Zn$_3$S$_2$Se [P3m1, no. 156], (11$\bar{2}$0) surface, 3.9 Å thick; PBEsol+D3(BJ); electron affinity χ: 3.31 eV